Computed values

Crystal; Space group; System; Method; Remark; Defect formation energy [eV]
ordered MgS0.5Te0.5; No. 160; neutral Te monovacancy, supercell size: 64 atoms, reference: pure elements; LDA; doubtful: it includes the strain energy of another functional's geometry; 2.80
BaPt2As2; No. 139; neutral Pt-on-As antisite (6-fold site), supercell size: 30 atoms, reference: pure elements; PET-OMAD-S (machine-learned potential); -; 1.33
MgB2C2; No. 58; neutral Mg monovacancy, supercell size: 60 atoms, reference: pure elements; r2SCAN; -; 2.89
TiVWSi6; No. 3; neutral Ti monovacancy, supercell size: 36 atoms, reference: pure elements; TM; doubtful: it includes the strain energy of another functional's geometry; 3.81
Na2SrPbCl6; R3; neutral Na vacancy (site 1 of 2), 40-atom cell, from the pure elements; HSE06; doubtful: it includes the strain energy of another functional's geometry; 5.10
TiPt6Ga; P4/mmm; neutral Ga-on-Pt antisite (next to 2 Ga, 8 Pt and 2 Ti), 32-atom cell, from the pure elements; MACE-MPA-0 (machine-learned potential); -; -0.02
V3Au2; No. 139; neutral Au monovacancy, 25-site supercell, μ_Au at the Au-rich limit; rVV10; -; 1.47
PdNi5Se8; No. 119; neutral Se interstitial, supercell size: 28 atoms, reference: pure elements; SevenNet-0 (machine-learned potential); -; 1.99
ordered ZnS0.5Se0.375Te0.125; No. 25; neutral Se monovacancy (site 1 of 2), supercell size: 32 atoms, reference: pure elements; r2SCAN; -; 3.68
Zr2Ta3WC6; P-3m1; neutral O interstitial, 36-atom cell, from the pure elements; r2SCAN; -; 1.09
Pt4Ni4Ge5Si3; Cm; neutral Pt-on-Ge antisite (site 1 of 4), 32-atom cell, from the pure elements; mBEEF; doubtful: it includes the strain energy of another functional's geometry; 0.87
Sn4BiTe5; No. 166; neutral Te monovacancy (site 1 of 3), supercell size: 30 atoms, reference: pure elements; r2SCAN; -; 1.12
calcium metatantalate; No. 12; neutral Ca monovacancy, supercell size: 36 atoms, reference: pure elements; r2SCAN+rVV10; -; 12.29
CaPdAs2; No. 11; neutral Ca monovacancy, supercell size: 32 atoms, reference: pure elements; r2SCAN+SOC; doubtful: it includes the strain energy of another functional's geometry; 3.61
Hf5CN4; No. 139; neutral N monovacancy (site 1 of 2), supercell size: 50 atoms, reference: pure elements; PET-OMat-S (machine-learned potential); -; 3.48
Mg2ZnGa9; No. 123; neutral Mg monovacancy, supercell size: 24 atoms, reference: pure elements; HSE06; doubtful: it includes the strain energy of another functional's geometry; 0.48